Computed values

clean m-HfO2(-111), F atom (bonded to C; F-C 1.36 Å; one of 4 alike) of intact adsorbed hexafluorobutadiene, adsorbate coverage of 0.76 per nm² | r2SCAN on r2SCAN+rVV10 geometries (remark: at best metastable, as a reacted form is lower) | Bader charge of F (ground state): -0.66 e | Bader charge of F (with the core hole, counting its charge): 0.06 e | adsorbate's gain of Bader electrons with the core hole (which overstates the charge transfer): 0.24 | range of the initial-state F 1s shifts over the like atoms (highest less lowest): 0.64 eV